Compound & Case & Method & Selectivity \\
\hline
SiO₂ molecular sieve with the ATO structure at 8 bar and 340 K & binary Xe/Kr, y_Xe = 20% & VASP (PBE-D3) & 16.4 \\